Computed values

PBEsol run on IrPdSi2 (P21/m) finished: average distance from the Ir site to its 10 nearest neighbors = 2.618 Å
PBEsol run on Ir2GeSi (P21/m, no. 11) finished: average distance from the Ir site to its 10 nearest neighbors = 2.678 Å